First-principles data

Task: estimate the r2SCAN meta-GGA result for rhombohedral CaYAsS [R3m].
Answer: per-atom electron population of the occupied Y(4d) states 1.8, per-atom electron population of the occupied As(4s) states 1.6, band center ε_4s − E$_{VBM}$ of occupied As states -9.65 eV, per-atom electron population of the occupied As(4p) states 4.4, band center ε_4p − E$_{VBM}$ of occupied As states -1.43 eV and per-atom electron population of the occupied S(3p) states 5.1

Q: What does r2SCAN meta-GGA give for VRuCaO6 [P-31c]?
A: The principal component of the electric field gradient at the calcium site is -1.03 ×10²¹ V/m², the asymmetry parameter of the electric field gradient at Ca is 0.11, the Ca NQCC (absolute value) is 1.02 MHz, the max. NQR freq. (Ca) is 0.218 MHz, the principal component of the electric field gradient at the ruthenium site is 1.46 ×10²¹ V/m² and the asymmetry parameter of the electric field gradient at Ru is 0.16.

Q: What does HSE06 hybrid DFT give for rhombohedral Pa$_{2}$O$_{2}$SeS$_{2}$ [R$\bar{3}$m]?
A: The theoretical minimum direct band gap is 1.49 eV, the theoretical band gap with SOC is 1.22 eV and the theoretical SOC-corrected minimum direct gap is 1.22 eV.

Q: What does r2SCAN+rVV10 give for monoclinic Y$_{4}$AgTe$_{2}$Se [P2/m]?
A: The mean Bader charge on silver atoms is -2.05 e, the mean Bader charge on yttrium atoms is 1.67 e, the mean Bader charge on tellurium atoms is -1.51 e and the mean Bader charge on selenium atoms is -1.63 e.

Q: What does r2SCAN meta-GGA give for SrZrO3 [P4/mbm]?
A: The hole effective mass in the ab plane is 2.8 mₑ and the effective mass of holes in the c direction is 0.97 mₑ.

Task: estimate the r2SCAN+U result for spinel nickel orthogermanate.
Answer: band-gap shift per unit pressure 22.6 meV/GPa, theoretical band-gap deformation potential dE_g/d ln V -4.69 eV, theoretical slope of the minimum direct gap vs. ln(V/V$_{0}$) -4.69 eV, logarithmic volume derivative of the magnetic moment 0.04 and B 208 GPa
As measured, it has a bulk modulus of 203 GPa.

Task: estimate the r2SCAN meta-GGA result for olivine-type NaLuSiO$_{4}$.
Answer: CBM effective mass 0.49 mₑ

Task: estimate the r2SCAN + SOC result for rhombohedral Rb$_{2}$ScInBr$_{6}$ [R$\bar{3}$].
Answer: spin splitting of the valence band 0.00 meV, coefficient α of the SOC-induced valence-band spin splitting 0.00 eV Å, conduction-band spin splitting Δ$_{c}$ 0.00 meV and SOC-induced spin-splitting parameter α (conduction band) 0.00 eV Å

Task: estimate the r2SCAN meta-GGA result for rhombohedral CuPd$_{4}$Se$_{8}$ [R$\bar{3}$m].
Answer: spectral extent of optical hyperbolicity 0.00 eV and average interband contribution to Im(ε) in the 800–2500 nm range 29

Q: What does r2SCAN meta-GGA give for hexagonal Sr$_{2}$Pt [P$\bar{6}$2m]?
A: The position of the reflectivity dip is 440 nm and the reflectance at the local minimum of the reflection spectrum is 29 %.

Task: estimate the r2SCAN+rVV10 shifted to the HSE06 gap result for hexagonal Na$_{2}$Ba$_{2}$BiSb [P$\bar{6}$m2].
Answer: refractive index at 589 nm (E ⊥ c) 3.77 and refractive index n$_{c}$ at 589 nm 3.52

Task: estimate the HSE06 hybrid DFT result for triclinic lithium yttrium double molybdate [P$\bar{1}$].
Answer: theoretical minimum direct band gap 4.74 eV and theoretical band gap with SOC 4.70 eV

Task: estimate the r2SCAN meta-GGA result for tetragonal Ca$_{2}$Ag$_{6}$P$_{5}$ [I4/mmm].
Answer: principal component of the electric field gradient at the calcium site -0.09 ×10²¹ V/m², asymmetry parameter of the electric field gradient at Ca 0.00, Ca NQCC (absolute value) 0.086 MHz and max. NQR freq. (Ca) 0.019 MHz

Q: What does r2SCAN meta-GGA give for YMgGa2 [P4/mmm]?
A: The stiffness matrix element C$_{11}$ is 125 GPa, the stiffness matrix element C$_{12}$ is 20.0 GPa, the stiffness matrix element C$_{13}$ is 42.4 GPa, the stiffness matrix element C$_{33}$ is 140 GPa, the stiffness matrix element C$_{44}$ is 58.3 GPa and the stiffness matrix element C$_{66}$ is 59.2 GPa.

Q: What does r2SCAN meta-GGA give for orthorhombic Ti$_{4}$W$_{2}$Ge$_{5}$ [Ibam]?
A: The Im ε$_{inter}$ at ħω = 3 eV is 14 and the Im ε$_{inter}$ at ħω = 5 eV is 13.

Q: What does r2SCAN+U give for tetragonal Sr$_{2}$CoHfO$_{6}$ [P4/mmm]?
A: The principal component of the electric field gradient at the strontium site is -0.47 ×10²¹ V/m², the asymmetry parameter of the electric field gradient at Sr is 0.00, the Sr NQCC (absolute value) is 3.45 MHz, the max. NQR freq. (Sr) is 0.575 MHz, the principal component of the electric field gradient at the cobalt site is 9.50 ×10²¹ V/m² and the asymmetry parameter of the electric field gradient at Co is 0.00.